DFT results

Within rev-vdW-DF2, Sb replacing Pb (Sb(Pb)) (next to 2 S and 4 Se) in tetragonal ordered PbS₀.₅Se₀.₅ (P4mm) (on 1 of 16 sublattice sites) is found to have a calculated E_gap (HOMO-LUMO) of 0.000 eV.
FeCo2Ni (P4/mmm) was studied in DFT (r2SCAN), where its DOS within ~0.4 eV of E_F equals 0.710 states/eV per atom, its degree of spin polarisation around E_F equals -65.11 % and its largest on-site spin moment equals 2.875 μB.